Computed values

* β-Si3N4(0001) with 6.0 OH and 6.0 NH per nm², reaction O-H* + MoCp2H2 → O-MoH2(C5H5)* + CpH (MoCp2H2 = bis(cyclopentadienyl)dihydridomolybdenum), 1.50 nm² cell: rev-vdW-DF2//r²SCAN+rVV10 (remark: r2SCAN+rVV10 missed its lab check on barriers; the slab has a lower form) activation barrier (from the adsorbed state) 1.46 eV, transition-state energy (relative to the separated reactants) 0.72 eV
* Ir(acac)(CO)2/SiH(CH3)3 thermal ALD process for Ir on Ir(111), doses: 10 Pa for 2 s then 100 Pa for 10 s, with 5 s purges, acac: acetylacetonate: a mean-field microkinetic model on optB88-vdW//rev-vdW-DF2 (worse than guessing on published processes) (remark: this model missed its lab check; the model has no sink for the precursor's carbon, so any that stays limits growth; unlimited, CVD-like growth from an endless supply of gas, with solid C favoured; not yet steady) net Ir growth per cycle (300 °C) 0.55 atoms/nm²